First-principles data

Formula	System	Theory	Remark	Equilibrium trap charge state with E$_{F}$ at E$_{v}$ of a-InGaZnO$_{4}$ [e]	Stable charge state at the CBM of amorphous InGaZnO$_{4}$ [e]
oxygen vacancy (V_O) close to the interface between amorphous SiO$_{2}$ and amorphous InGaZnO$_{4}$	distance from interface 2 into the amorphous InGaZnO$_{4}$: 1.2 Å	HISS	one site in one model; shallow levels aren't counted; includes a wider rearrangement of the stack; a lower structure may be missing	2	0.00